P21/c Hf0.5Zr0.5O2 with 12.5% of the cations replaced by Y, charge-balanced by O vacancies at 3.12% site concentration, 0 GPa, Hf14Zr14Y4O62 quasirandom supercell, single configuration by r2SCAN+rVV10 -> monoclinic cell angle 98.9 degrees, cell volume normalized per cation site 35.31 Å^3
ZrO2 with the monoclinic P21/c structure and 25% cationic substitution by Ti, 0 GPa, Zr24Ti8O64 quasirandom supercell, single configuration by r2SCAN+rVV10 -> monoclinic cell angle 99.2 degrees, cell volume normalized per cation site 33.74 Å^3
ZrO2 with the monoclinic P21/c structure and 25% cationic substitution by Ge, 0 GPa, Zr24Ge8O64 quasirandom supercell, single configuration by r2SCAN+rVV10 (remark: the monoclinic phase is strongly distorted) -> monoclinic cell angle 96.3 degrees, cell volume normalized per cation site 33.67 Å^3
monoclinic (P21/c) ZrO2 with uncompensated vacancies on 3.12% of the O sites, stress-free, Zr32O62 cell by r2SCAN+rVV10 -> monoclinic cell angle 99.0 degrees, cell volume normalized per cation site 34.92 Å^3